Relaxed structures from a DFT study of Hf on Si's site near the interface of HfO2 on Si(001)

They can include metastable forms and reference structures, such as a clean host or a free molecule. Learned potentials proposed many of the starting structures, and made any amorphous part.

A periodic cell (H4Hf40O90Si103, charge +1, net moment 1 μB), relaxed in r2SCAN:
237
Lattice="10.8885 0 0 0 10.8885 0 -0.3885 -0.5417 31.6355" pbc="T T T"
O 1.322 9.318 0.16
O 1.165 4.109 0.286
Si 7.618 8.342 0.369
Si 0.147 10.441 0.392
Si 5.35 10.687 0.414
Si 2.387 3.04 0.526
Si 10.838 5.151 0.639
Si 7.434 3.147 0.729
Si 5.816 4.939 0.711
Si 2.374 8.181 0.687
Si 1.221 1.278 1.668
Si 9.314 9.413 1.676
Si 6.52 1.305 1.833
Si 9.284 3.988 1.927
Si 3.957 4.072 1.912
Si 6.672 6.762 1.892
Si 3.914 9.474 1.867
Si 1.094 6.714 1.956
Si 10.705 2.554 3.139
Si 7.992 10.801 3.069
Si 2.534 -0.017 3.172
Si 2.541 5.403 3.234
Si 5.25 8.086 3.222
Si 10.601 8.113 3.22
Si 5.199 2.626 3.268
Si 8.028 5.436 3.29
Si 9.339 1.207 4.493
Si 1.179 3.969 4.515
Si 1.139 9.491 4.519
Si 6.633 9.488 4.511
Si 3.859 1.29 4.618
Si 6.609 4.031 4.558
Si 3.84 6.775 4.582
Si 9.342 6.755 4.679
Si 7.965 2.569 5.829
Si 5.272 -0.064 5.922
Si 10.681 -0.086 5.94
Si 10.743 5.338 5.944
Si 5.178 5.365 5.889
Si 2.482 8.137 5.934
Si 2.514 2.667 5.959
Si 7.93 8.142 5.968
Si 9.47 3.73 7.158
Si 6.329 6.896 7.208
Si 1.177 1.281 7.292
Si 6.619 1.308 7.297
Si 3.889 4.025 7.323
Si 1.17 6.743 7.341
Si 3.859 9.515 7.272
Si 9.33 9.461 7.351
Hf 8.491 5.885 8.092
Si 2.583 0.009 8.654
Si 7.993 -0.021 8.69
Si -0.101 2.635 8.708
Si 5.37 2.775 8.675
Si 2.57 5.417 8.702
Si 10.717 8.126 8.745
Si 5.179 8.218 8.706
Si 6.894 4.322 9.744
Si 3.954 1.387 10
Si 9.365 1.353 10.04
Si 1.243 9.529 10.016
Si 6.613 9.518 10.046
Si 1.21 4.057 10.063
Si 3.936 6.78 10.065
Si 9.435 6.817 10.274
Si 8.031 2.862 11.272
Si 5.417 5.411 11.304
Si -0.112 0.015 11.37
Si 5.256 0.015 11.398
Si 2.596 2.703 11.414
Si 2.584 8.17 11.4
Si -0.075 5.415 11.506
Si 7.949 8.167 11.45
Si 6.629 1.511 12.59
Si 9.379 9.554 12.648
Si 4.019 4.084 12.693
Si 1.23 1.353 12.803
Si 9.385 4.07 12.806
Si 6.635 6.747 12.822
Si 1.309 6.796 12.794
Si 3.911 9.524 12.797
Si 8.018 0.138 13.833
Si 10.713 8.171 13.994
Si 5.312 2.732 14.132
Si 2.738 5.445 14.121
Si 2.568 -0.004 14.21
Si -0.094 2.752 14.184
Si 8.022 5.394 14.22
Si 5.244 8.119 14.158
Si 6.707 9.647 15.139
Si 9.271 1.377 15.344
Si 9.486 6.787 15.432
Si 1.358 4.124 15.505
Si 1.148 9.447 15.452
Si 3.997 1.341 15.557
Si 6.622 4.051 15.618
Si 3.967 6.767 15.674
Si 8.121 8.377 16.44
Si 10.345 -0.262 16.573
Si 0.369 5.886 16.728
Si 2.01 7.646 16.682
Si 5.574 0.014 16.761
Si 7.702 2.333 16.829
Si 2.938 2.988 16.903
Si 5.175 5.23 17.123
O 9.193 9.509 17.197
O 6.658 1.135 17.336
O 6.966 7.692 17.307
O 4.053 4.048 17.57
O 10.603 0.442 18.033
H 8.372 2.887 18.03
O 5.011 9.916 17.955
H 2.183 8.07 18.088
O 0.019 5.41 18.227
O 2.371 2.332 18.284
O 5.774 5.772 18.545
Hf 5.993 8.009 19.053
Hf 9.247 10.24 19.319
O 7.743 8.982 19.401
Hf 1.016 1.408 19.471
O 1.686 10.301 19.537
O 3.927 7.892 19.574
Hf 3.688 10.004 19.705
O 10.589 2.844 19.785
O 8.596 6.154 19.837
O 8.099 0.906 19.88
O 4.345 1.065 19.932
O 5.994 3.019 20.024
Hf 10.13 4.863 19.973
Hf 3.963 3.172 20.22
O 10.138 8.746 20.299
O 2.497 4.556 20.487
Hf 6.85 4.959 20.451
O 5.51 9.725 20.609
O 8.524 3.783 20.666
O 10.503 0.384 20.787
Hf 6.261 0.897 20.771
O 6.54 7.135 20.758
O 2.105 1.972 21.076
O 4.832 5.061 21.054
Hf 3.349 6.616 21.138
Hf 8.41 7.855 21.176
Hf 9.223 2.013 21.388
O 0.365 5.281 21.544
Hf 0.874 9.58 21.477
O 1.537 7.647 21.579
O 2.966 10.072 21.632
O 7.647 9.898 21.88
O 7.319 1.944 22.181
O 4.074 2.874 22.246
Hf 1.675 3.812 22.289
O 4.434 7.671 22.324
O 9.153 6.347 22.411
O 6.917 4.941 22.497
O 5.26 0.461 22.641
O -0.209 2.829 22.562
Hf 3.215 0.866 22.749
Hf 5.719 9.108 22.748
O 10.195 8.736 22.845
O 3.051 5.435 22.934
Hf 0.175 6.768 23.001
Hf 5.035 4.526 23.227
O 7.437 7.968 23.249
O 1.085 -0.249 23.263
O 9.234 0.777 23.398
O 2.056 2.259 23.684
Hf 8.637 9.761 23.719
Hf 7.852 6.012 24.016
Hf 0.225 1.479 24.089
Hf 6.797 1.488 24.091
O 0.876 5.04 24.059
O 1.647 7.727 24.347
O 6.016 3.253 24.412
O 6.69 10.354 24.432
O 3.31 -0.256 24.492
O 5.739 5.995 24.51
O 4.98 8.59 24.746
O 9.945 6.656 24.836
Hf 2.63 5.989 24.95
O 3.678 4.236 25.088
O 8.558 4.419 25.21
Hf 1.668 9.575 25.265
O 0.264 2.858 25.544
O 5.133 1.336 25.578
O 8.88 9.614 25.707
O 0.733 0.396 25.797
O 8.006 1.507 25.765
Hf 10.526 4.799 25.765
O 7.661 7.041 25.844
Hf 4.798 10.273 25.886
Hf 5.682 7.254 26.09
Hf 4.385 2.986 26.406
O 1.421 5.651 26.547
O 3.67 6.829 26.491
Hf 9.418 7.766 26.57
O 0.361 8.703 26.74
Hf 7.8 3.285 26.835
O 3.067 9.48 26.782
O 5.938 4.181 26.9
O 6.241 9.195 27.047
Hf 8.02 -0.139 27.309
O 2.514 2.689 27.343
Hf 0.484 1.82 27.361
O 9.777 3.372 27.355
O 9.903 5.984 27.507
O 4.503 0.323 27.93
O 9.829 0.488 27.87
O 7.1 1.695 28.013
Hf 2.336 6.661 28.117
O 6.122 6.725 28.103
O 8.902 8.888 28.217
O 1.441 0.212 28.555
O 7.83 4.318 28.736
O 3.679 5.286 28.683
Hf -0.061 9.71 28.685
O 4.736 2.946 28.775
Hf 3.131 9.923 28.795
Hf 5.864 4.885 28.876
Hf 10.091 4.614 29.011
O 1.654 8.455 29.007
O 0.536 2.97 29.092
O 6.944 -0.45 29.194
Hf 2.513 3.615 29.152
O 1.202 5.362 29.189
O 4.397 8.445 29.249
Hf 6.374 8.471 29.16
Hf 5.642 1.158 29.268
O 7.467 7.319 30.483
O 10.199 10.216 30.518
O 4.428 -0.039 30.648
O 2.767 2.412 30.738
O 5.358 4.847 30.8
H 7.282 2.273 30.892
O 9.741 5.082 30.912
H 2.64 6.944 31.181
O 6.087 8.998 31.593

A periodic cell (H4Hf40O90Si103, charge -4), relaxed in r2SCAN:
237
Lattice="10.8885 0 0 0 10.8885 0 -0.3885 -0.5417 31.6355" pbc="T T T"
O 1.277 9.384 0.116
O 1.141 4.176 0.19
Si 7.579 8.396 0.383
Si 0.119 10.528 0.408
Si 5.272 10.693 0.42
Si 2.354 3.112 0.543
Si 10.827 5.209 0.648
Si 7.365 3.204 0.707
Si 5.771 5.004 0.721
Si 2.32 8.25 0.697
Si 1.191 1.351 1.694
Si 9.258 9.544 1.661
Si 6.462 1.347 1.79
Si 9.258 4.027 1.9
Si 3.9 4.156 1.916
Si 6.64 6.818 1.898
Si 3.86 9.513 1.904
Si 1.073 6.773 1.971
Si 7.969 0.052 3.096
Si 2.499 0.045 3.204
Si 10.674 2.627 3.16
Si 5.139 2.676 3.231
Si 10.548 8.199 3.167
Si 2.515 5.469 3.283
Si 8.002 5.482 3.278
Si 5.236 8.149 3.251
Si 6.522 4.099 4.529
Si 1.088 9.541 4.538
Si 6.644 9.557 4.519
Si 3.842 1.344 4.65
Si 9.291 1.403 4.624
Si 1.103 4.048 4.589
Si 3.857 6.816 4.636
Si 9.306 6.867 4.628
Si 5.27 -0.029 5.927
Si 2.474 8.18 5.932
Si 10.654 -0.007 5.964
Si 2.49 2.713 5.99
Si 7.835 2.82 5.975
Si 5.254 5.475 5.967
Si 10.638 5.519 5.963
Si 7.896 8.164 5.958
Si 10.183 3.178 6.505
Si 6.606 1.324 7.329
Si 3.929 4.04 7.327
Si 1.181 6.782 7.341
Si 3.93 9.464 7.288
Si 9.341 9.459 7.323
Si 1.126 1.351 7.354
Si 6.793 6.615 7.363
Hf 8.715 4.748 7.947
Si 2.566 -0.054 8.646
Si 5.335 8.041 8.595
Si 7.996 -0.047 8.685
Si 5.296 2.69 8.73
Si 2.563 5.399 8.693
Si 10.68 8.086 8.727
Si 10.67 2.736 8.809
Si 6.837 4.129 9.83
Si 9.3 6.557 9.917
Si 3.902 1.287 10.03
Si 3.98 6.743 10.035
Si 6.62 9.435 10.018
Si 1.229 9.465 10.005
Si 9.358 1.288 10.093
Si 1.23 4.037 10.111
Si 7.995 2.73 11.348
Si 5.405 5.33 11.305
Si 8.003 7.99 11.298
Si -0.107 -0.063 11.375
Si 5.252 -0.073 11.386
Si 2.595 2.647 11.435
Si -0.141 5.428 11.417
Si 2.593 8.107 11.375
Si 6.609 1.381 12.649
Si 9.381 9.402 12.579
Si 4.031 4 12.721
Si 1.225 1.288 12.812
Si 9.403 4.022 12.783
Si 1.297 6.718 12.759
Si 6.668 6.677 12.78
Si 3.916 9.446 12.8
Si 8.026 -0.017 13.781
Si -0.158 8.094 13.963
Si 2.718 5.366 14.088
Si 5.271 8.027 14.134
Si 2.574 -0.066 14.203
Si 5.312 2.649 14.154
Si -0.094 2.697 14.172
Si 8.037 5.332 14.199
Si 6.726 9.554 15.15
Si 9.26 1.268 15.282
Si 9.519 6.711 15.421
Si 1.148 9.39 15.434
Si 1.371 4.066 15.522
Si 3.992 1.261 15.594
Si 6.645 3.982 15.619
Si 3.974 6.668 15.646
Si 8.17 8.301 16.406
Si 10.359 10.574 16.53
Si 2.031 7.578 16.637
Si 5.599 -0.05 16.736
Si 0.399 5.838 16.702
Si 7.72 2.239 16.768
Si 2.96 2.945 16.896
Si 5.197 5.163 17.102
O 9.222 9.453 17.218
O 6.67 1.066 17.363
O 7.057 7.617 17.356
O 4.096 3.972 17.646
O 10.617 0.415 18.014
H 8.436 2.767 17.96
H 2.225 8.035 18.036
O 5.057 9.853 17.986
O 0.015 5.399 18.231
O 2.393 2.347 18.337
O 5.784 5.737 18.547
Hf 6.001 7.992 18.986
Hf 9.238 10.228 19.275
Hf 0.998 1.391 19.429
O 7.715 8.997 19.424
O 3.933 7.891 19.592
O 1.695 10.299 19.551
Hf 3.704 9.996 19.685
O 10.588 2.839 19.789
O 8.097 0.894 19.891
O 4.329 1.07 19.932
Hf 10.135 4.866 19.948
O 8.602 6.167 19.868
O 5.968 3.016 20.05
Hf 3.924 3.178 20.12
O 10.116 8.758 20.311
Hf 6.833 4.974 20.417
O 2.482 4.575 20.473
O 8.505 3.78 20.623
O 6.526 7.14 20.735
O 5.489 9.759 20.652
O 10.497 0.383 20.776
Hf 6.252 0.928 20.765
O 4.818 5.083 21.035
O 2.078 1.974 21.061
Hf 3.354 6.634 21.13
Hf 8.38 7.86 21.167
Hf 9.225 2.022 21.357
O 0.353 5.291 21.543
Hf 0.873 9.601 21.469
O 1.528 7.662 21.575
O 2.967 10.082 21.635
O 7.625 9.915 21.905
O 7.336 1.957 22.183
O 4.02 2.922 22.205
Hf 1.686 3.82 22.266
O 4.435 7.677 22.338
O 9.15 6.373 22.435
O 6.906 4.97 22.483
O 5.254 0.525 22.645
O -0.215 2.842 22.551
Hf 3.21 0.902 22.713
Hf 5.702 9.144 22.752
O 3.039 5.452 22.933
O 10.201 8.759 22.869
Hf 0.176 6.781 22.998
Hf 5.018 4.549 23.195
O 7.413 7.977 23.248
O 1.082 -0.217 23.252
O 9.234 0.783 23.413
O 2.053 2.282 23.68
Hf 8.628 9.771 23.718
Hf 7.841 6.024 24.02
Hf 0.22 1.508 24.082
Hf 6.798 1.507 24.091
O 0.872 5.065 24.068
O 1.66 7.751 24.336
O 5.976 3.255 24.359
O 6.669 10.377 24.425
O 3.32 -0.216 24.476
O 5.738 6.005 24.517
O 9.951 6.68 24.848
O 4.972 8.614 24.76
Hf 2.627 6.012 24.961
O 3.675 4.262 25.104
O 8.554 4.441 25.229
Hf 1.664 9.605 25.253
O 0.258 2.893 25.535
O 5.146 1.363 25.62
O 8.834 9.638 25.714
O 0.741 0.437 25.786
O 7.991 1.533 25.776
Hf 10.533 4.842 25.783
O 7.667 7.069 25.84
Hf 4.774 10.3 25.904
Hf 5.693 7.282 26.098
Hf 4.389 3.015 26.428
O 3.681 6.867 26.483
O 1.432 5.706 26.566
Hf 9.43 7.805 26.576
O 0.345 8.757 26.682
O 3.04 9.534 26.774
Hf 7.82 3.295 26.875
O 5.964 4.185 26.896
O 6.214 9.21 27.062
Hf 8.005 -0.135 27.337
Hf 0.488 1.855 27.356
O 2.521 2.709 27.35
O 9.799 3.421 27.361
O 9.905 6.03 27.521
O 9.818 0.536 27.851
O 4.506 0.325 27.959
O 7.105 1.696 28.046
O 6.128 6.741 28.112
Hf 2.42 6.728 28.158
O 8.928 8.936 28.217
O 1.437 0.259 28.538
O 3.714 5.278 28.64
O 7.844 4.332 28.745
Hf -0.077 9.765 28.719
O 4.754 2.948 28.775
Hf 3.106 9.973 28.833
Hf 5.879 4.897 28.9
Hf 10.138 4.67 29.037
O 1.597 8.507 28.982
O 0.55 3.009 29.08
O 4.241 8.328 29.123
O 6.915 -0.464 29.206
Hf 2.521 3.641 29.174
O 1.247 5.41 29.187
Hf 6.257 8.476 29.217
Hf 5.649 1.171 29.326
O 7.428 7.373 30.471
O 10.206 10.33 30.506
O 4.339 -0.117 30.574
O 2.757 2.44 30.74
H 7.163 2.331 30.835
O 5.331 4.913 30.784
O 9.756 5.172 30.893
H 2.596 7.044 31.168
O 5.967 8.98 31.498

A periodic cell (H4Hf40O90Si103, charge -3, net moment 1 μB), relaxed in r2SCAN:
237
Lattice="10.8885 0 0 0 10.8885 0 -0.3885 -0.5417 31.6355" pbc="T T T"
O 1.277 9.377 0.12
O 1.146 4.17 0.205
Si 7.583 8.389 0.379
Si 0.12 10.523 0.405
Si 5.28 10.692 0.42
Si 2.361 3.105 0.54
Si 10.832 5.207 0.649
Si 7.375 3.201 0.71
Si 5.774 5.001 0.723
Si 2.324 8.245 0.692
Si 1.194 1.344 1.69
Si 9.263 9.533 1.658
Si 6.467 1.346 1.796
Si 9.262 4.027 1.902
Si 3.905 4.15 1.919
Si 6.643 6.815 1.899
Si 3.863 9.51 1.899
Si 1.08 6.77 1.971
Si 7.966 0.035 3.09
Si 2.502 0.041 3.2
Si 10.677 2.62 3.155
Si 5.145 2.674 3.24
Si 5.235 8.145 3.249
Si 10.557 8.197 3.167
Si 2.517 5.463 3.283
Si 8.006 5.482 3.278
Si 6.528 4.101 4.532
Si 1.093 9.539 4.533
Si 6.64 9.553 4.518
Si 3.842 1.342 4.646
Si 9.29 1.383 4.6
Si 1.101 4.045 4.585
Si 3.857 6.814 4.632
Si 9.305 6.872 4.624
Si 5.269 -0.028 5.921
Si 7.846 2.796 5.947
Si 2.476 8.18 5.926
Si 10.654 -0.009 5.951
Si 2.49 2.713 5.982
Si 5.254 5.475 5.963
Si 10.64 5.528 5.953
Si 7.893 8.163 5.954
Si 10.178 3.195 6.478
Si 6.607 1.327 7.32
Si 1.12 1.355 7.342
Si 3.926 4.042 7.317
Si 1.18 6.786 7.336
Si 3.929 9.465 7.28
Si 9.338 9.46 7.312
Si 6.793 6.615 7.36
Hf 8.716 4.752 7.943
Si 2.565 -0.049 8.632
Si 5.332 8.042 8.584
Si 7.997 -0.046 8.673
Si 5.298 2.696 8.718
Si 2.56 5.399 8.683
Si 10.678 8.09 8.717
Si 10.662 2.741 8.792
Si 6.834 4.134 9.82
Si 9.294 6.566 9.901
Si 3.904 1.295 10.013
Si 3.975 6.749 10.021
Si 6.615 9.437 10.002
Si 1.225 9.47 9.988
Si 9.358 1.296 10.075
Si 1.221 4.037 10.095
Si 7.99 2.734 11.331
Si 5.396 5.333 11.291
Si 7.996 7.997 11.285
Si -0.109 -0.059 11.359
Si 5.252 -0.07 11.372
Si 2.592 2.652 11.418
Si 10.738 5.431 11.4
Si 2.587 8.115 11.359
Si 6.614 1.382 12.636
Si 9.378 9.406 12.563
Si 4.024 4.005 12.708
Si 1.286 6.726 12.738
Si 1.223 1.294 12.795
Si 9.396 4.024 12.766
Si 6.656 6.685 12.763
Si 3.912 9.45 12.784
Si 8.025 -0.02 13.787
Si -0.163 8.102 13.961
Si 5.313 2.656 14.146
Si 2.711 5.372 14.086
Si 5.261 8.034 14.123
Si 2.573 -0.062 14.194
Si -0.098 2.7 14.157
Si 8.029 5.333 14.186
Si 6.72 9.546 15.148
Si 9.271 1.272 15.278
Si 9.506 6.717 15.411
Si 1.152 9.388 15.432
Si 1.359 4.061 15.513
Si 3.993 1.27 15.582
Si 6.643 3.986 15.616
Si 3.968 6.682 15.642
Si 8.161 8.303 16.426
Si 10.36 10.574 16.549
Si 5.596 -0.051 16.744
Si 0.379 5.834 16.711
Si 2.022 7.582 16.654
Si 7.727 2.245 16.774
Si 2.954 2.944 16.901
Si 5.189 5.17 17.111
O 9.213 9.459 17.22
O 6.682 1.061 17.349
O 7.043 7.619 17.36
O 4.08 3.984 17.632
O 10.608 0.418 18.023
H 8.439 2.769 17.97
O 5.049 9.861 17.986
H 2.189 8.014 18.063
O 0.018 5.405 18.241
O 2.386 2.336 18.327
O 5.774 5.738 18.551
Hf 5.995 7.994 19.008
Hf 9.234 10.231 19.294
Hf 0.999 1.395 19.445
O 7.716 8.995 19.424
O 3.929 7.891 19.591
O 1.692 10.299 19.55
Hf 3.7 10 19.699
O 10.585 2.841 19.791
O 8.095 0.9 19.896
O 4.334 1.069 19.932
O 8.599 6.163 19.865
Hf 10.132 4.865 19.963
O 5.973 3.016 20.051
Hf 3.931 3.179 20.153
O 10.117 8.756 20.315
Hf 6.835 4.97 20.433
O 2.483 4.573 20.479
O 8.508 3.781 20.642
O 6.527 7.137 20.744
O 5.492 9.751 20.651
O 10.496 0.384 20.783
Hf 6.253 0.922 20.776
O 4.819 5.078 21.045
O 2.083 1.975 21.067
Hf 3.352 6.633 21.139
Hf 8.382 7.86 21.176
Hf 9.222 2.02 21.373
O 0.355 5.292 21.55
Hf 0.872 9.599 21.477
O 1.529 7.661 21.578
O 2.966 10.081 21.639
O 7.632 9.913 21.902
O 7.33 1.955 22.192
O 4.028 2.915 22.219
Hf 1.684 3.823 22.278
O 4.435 7.678 22.34
O 9.151 6.371 22.434
O 6.907 4.964 22.492
O 5.251 0.512 22.649
O -0.214 2.844 22.556
Hf 3.207 0.895 22.73
Hf 5.705 9.14 22.76
O 3.039 5.453 22.938
O 10.203 8.76 22.87
Hf 0.176 6.782 23.005
Hf 5.019 4.55 23.21
O 1.086 -0.214 23.254
O 7.419 7.978 23.25
O 9.238 0.784 23.411
O 2.053 2.283 23.687
Hf 8.63 9.773 23.723
Hf 7.846 6.023 24.026
Hf 0.22 1.508 24.09
Hf 6.796 1.506 24.103
O 0.873 5.064 24.072
O 1.658 7.752 24.34
O 5.971 3.255 24.377
O 6.677 10.376 24.425
O 3.318 -0.219 24.486
O 5.742 6.007 24.52
O 9.951 6.679 24.85
O 4.975 8.615 24.762
Hf 2.627 6.015 24.968
O 3.676 4.267 25.105
O 8.557 4.441 25.232
Hf 1.663 9.603 25.264
O 0.261 2.892 25.541
O 5.148 1.356 25.623
O 8.842 9.638 25.716
O 0.74 0.435 25.79
O 7.997 1.534 25.778
Hf 10.535 4.84 25.788
O 7.669 7.07 25.843
Hf 4.774 10.296 25.912
Hf 5.695 7.281 26.102
Hf 4.396 3.017 26.425
O 3.682 6.869 26.486
O 1.433 5.707 26.569
Hf 9.43 7.803 26.582
O 0.348 8.753 26.692
O 3.041 9.53 26.782
Hf 7.824 3.297 26.88
O 5.968 4.189 26.9
O 6.217 9.208 27.064
Hf 8.011 -0.133 27.339
O 2.527 2.71 27.349
Hf 0.492 1.855 27.362
O 9.802 3.42 27.366
O 9.907 6.028 27.524
O 9.821 0.535 27.856
O 4.506 0.323 27.961
O 7.107 1.697 28.046
O 6.131 6.741 28.113
Hf 2.42 6.728 28.161
O 8.928 8.935 28.221
O 1.44 0.258 28.543
O 3.718 5.281 28.644
Hf -0.074 9.763 28.719
O 4.757 2.949 28.774
O 7.847 4.331 28.75
Hf 3.108 9.971 28.839
Hf 5.883 4.898 28.902
Hf 10.143 4.669 29.04
O 1.602 8.507 28.991
O 0.556 3.009 29.084
O 4.252 8.334 29.135
O 6.918 -0.462 29.207
Hf 2.529 3.641 29.172
O 1.25 5.409 29.191
Hf 6.264 8.476 29.214
Hf 5.65 1.17 29.32
O 7.428 7.363 30.47
O 10.204 10.326 30.508
O 4.347 -0.111 30.582
O 2.765 2.439 30.74
H 7.167 2.331 30.841
O 5.33 4.903 30.788
O 9.759 5.17 30.898
H 2.601 7.038 31.164
O 5.979 8.982 31.51

A periodic cell (H4Hf40O90Si103, charge -1, net moment 1 μB), relaxed in r2SCAN:
237
Lattice="10.8885 0 0 0 10.8885 0 -0.3885 -0.5417 31.6355" pbc="T T T"
O 1.312 9.376 0.143
O 1.177 4.166 0.255
Si 7.608 8.378 0.374
Si 0.139 10.504 0.397
Si 5.321 10.702 0.417
Si 2.386 3.089 0.544
Si 10.852 5.203 0.649
Si 7.419 3.189 0.716
Si 5.808 4.985 0.717
Si 2.362 8.238 0.688
Si 1.206 1.335 1.692
Si 9.297 9.489 1.661
Si 6.502 1.345 1.811
Si 9.284 4.03 1.913
Si 3.953 4.127 1.922
Si 6.666 6.805 1.9
Si 3.897 9.51 1.888
Si 1.113 6.763 1.966
Si 7.987 -0.007 3.069
Si 2.525 0.034 3.188
Si 10.69 2.619 3.161
Si 5.253 8.136 3.239
Si 10.6 8.181 3.183
Si 5.188 2.663 3.268
Si 2.554 5.449 3.264
Si 8.032 5.479 3.288
Si 1.12 9.545 4.532
Si 6.643 9.552 4.508
Si 3.846 1.34 4.642
Si 9.302 1.321 4.551
Si 1.138 4.047 4.566
Si 6.571 4.1 4.561
Si 3.869 6.814 4.618
Si 9.32 6.869 4.635
Si 5.27 -0.032 5.911
Si 10.668 -0.011 5.947
Si 7.889 2.691 5.905
Si 10.713 5.527 5.928
Si 2.494 8.182 5.917
Si 7.918 8.191 5.941
Si 2.496 2.715 5.978
Si 5.243 5.457 5.952
Si 10.109 3.288 6.529
Si 1.144 1.342 7.334
Si 6.602 1.312 7.324
Si 3.919 4.045 7.318
Si 6.71 6.71 7.317
Si 1.203 6.803 7.344
Si 3.93 9.473 7.274
Si 9.347 9.476 7.315
Hf 8.599 4.938 8.016
Si 2.576 -0.047 8.625
Si 5.298 8.081 8.617
Si 7.995 -0.046 8.676
Si 5.288 2.694 8.706
Si 2.568 5.41 8.685
Si 10.7 8.118 8.713
Si 10.695 2.706 8.765
Si 6.79 4.136 9.854
Si 3.902 1.301 10.014
Si 9.345 6.633 9.974
Si 3.961 6.762 10.034
Si 1.231 9.493 9.995
Si 6.613 9.453 10.014
Si 9.341 1.315 10.063
Si 1.212 4.058 10.081
Si 7.993 2.75 11.337
Si 5.372 5.359 11.314
Si 7.976 8.026 11.315
Si 5.248 -0.057 11.379
Si -0.114 -0.033 11.352
Si 2.572 2.656 11.406
Si -0.134 5.428 11.43
Si 2.581 8.134 11.367
Si 6.603 1.403 12.634
Si 9.37 9.44 12.567
Si 3.994 4.019 12.704
Si 1.209 1.31 12.799
Si 9.384 4.04 12.78
Si 6.643 6.701 12.781
Si 1.284 6.754 12.752
Si 3.902 9.468 12.789
Si 8.015 0.008 13.794
Si 10.712 8.127 13.964
Si 5.294 2.672 14.138
Si 2.698 5.389 14.094
Si 5.246 8.058 14.13
Si 2.561 -0.046 14.195
Si -0.11 2.714 14.168
Si 8.016 5.35 14.195
Si 6.705 9.57 15.148
Si 9.26 1.293 15.29
Si 9.488 6.742 15.412
Si 1.139 9.405 15.434
Si 1.342 4.076 15.513
Si 3.979 1.288 15.573
Si 6.62 4.003 15.609
Si 3.955 6.705 15.643
Si 8.138 8.323 16.433
Si 10.347 10.587 16.558
Si 5.575 -0.034 16.747
Si 0.362 5.849 16.714
Si 2.008 7.601 16.656
Si 7.706 2.268 16.78
Si 2.935 2.951 16.899
Si 5.171 5.186 17.11
O 9.2 9.47 17.209
O 6.66 1.084 17.334
O 7.009 7.635 17.341
O 4.057 4.002 17.595
O 10.599 0.423 18.023
H 8.411 2.809 17.97
O 5.025 9.875 17.97
H 2.181 8.033 18.062
O 0.006 5.407 18.231
O 2.37 2.327 18.307
O 5.758 5.745 18.541
Hf 5.985 7.996 19.024
Hf 9.232 10.231 19.304
O 7.717 8.988 19.412
Hf 0.998 1.396 19.457
O 1.681 10.295 19.545
O 3.918 7.888 19.581
Hf 3.687 9.998 19.703
O 10.58 2.839 19.786
O 8.09 0.901 19.885
O 4.333 1.063 19.929
O 8.59 6.156 19.852
O 5.975 3.014 20.037
Hf 10.124 4.862 19.966
Hf 3.938 3.172 20.184
O 10.117 8.749 20.309
Hf 6.833 4.96 20.438
O 2.482 4.563 20.482
O 5.491 9.734 20.632
O 8.508 3.779 20.651
O 6.523 7.13 20.744
O 10.491 0.38 20.784
Hf 6.251 0.906 20.773
O 4.817 5.066 21.047
O 2.085 1.97 21.07
Hf 3.344 6.622 21.137
Hf 8.385 7.854 21.173
Hf 9.215 2.014 21.378
O 0.352 5.285 21.546
Hf 0.865 9.588 21.478
O 1.526 7.653 21.578
O 2.959 10.074 21.637
O 7.629 9.908 21.891
O 7.318 1.948 22.185
O 4.041 2.894 22.231
Hf 1.673 3.816 22.283
O 4.428 7.672 22.331
O 9.146 6.36 22.423
O 6.905 4.954 22.492
O 5.248 0.488 22.645
O -0.219 2.835 22.558
Hf 3.203 0.88 22.739
Hf 5.703 9.125 22.754
O 3.039 5.443 22.935
O 10.194 8.749 22.86
Hf 0.169 6.775 23.003
Hf 5.021 4.538 23.216
O 7.419 7.972 23.245
O 1.08 -0.23 23.259
O 9.229 0.78 23.404
O 2.047 2.271 23.685
Hf 8.626 9.766 23.719
Hf 7.843 6.018 24.02
Hf 0.215 1.494 24.09
Hf 6.792 1.498 24.096
O 0.87 5.053 24.066
O 1.648 7.742 24.344
O 5.987 3.254 24.39
O 6.677 10.366 24.429
O 3.309 -0.235 24.491
O 5.735 6.001 24.514
O 9.944 6.669 24.844
O 4.971 8.603 24.755
Hf 2.625 6.004 24.957
O 3.672 4.252 25.097
O 8.553 4.432 25.221
Hf 1.662 9.591 25.267
O 0.258 2.877 25.543
O 5.138 1.348 25.603
O 8.858 9.629 25.71
O 0.734 0.418 25.795
O 7.997 1.524 25.771
Hf 10.526 4.822 25.777
O 7.661 7.059 25.84
Hf 4.783 10.286 25.9
Hf 5.685 7.269 26.096
Hf 4.387 3.005 26.416
O 3.672 6.849 26.488
O 1.423 5.683 26.558
Hf 9.42 7.788 26.576
O 0.351 8.73 26.718
O 3.052 9.508 26.785
Hf 7.81 3.294 26.859
O 5.951 4.187 26.899
O 6.227 9.205 27.055
Hf 8.013 -0.133 27.323
Hf 0.487 1.841 27.363
O 2.518 2.705 27.35
O 9.787 3.4 27.362
O 9.9 6.009 27.516
O 4.502 0.328 27.947
O 9.823 0.515 27.861
O 7.102 1.701 28.03
Hf 2.37 6.695 28.135
O 6.127 6.736 28.107
O 8.913 8.916 28.219
O 1.439 0.24 28.548
O 7.837 4.329 28.746
O 3.694 5.289 28.667
Hf -0.068 9.741 28.701
O 4.745 2.953 28.777
Hf 3.12 9.951 28.822
Hf 5.87 4.896 28.889
Hf 10.111 4.646 29.028
O 1.628 8.485 28.999
O 0.542 2.993 29.093
O 6.929 -0.451 29.199
Hf 2.516 3.633 29.166
O 1.221 5.388 29.188
O 4.328 8.395 29.195
Hf 6.321 8.478 29.187
Hf 5.643 1.169 29.292
O 7.452 7.349 30.478
O 10.207 10.286 30.511
O 4.386 -0.07 30.613
O 2.769 2.434 30.746
O 5.348 4.888 30.795
H 7.242 2.314 30.865
O 9.763 5.14 30.909
H 2.633 7.021 31.169
O 6.039 9.002 31.55
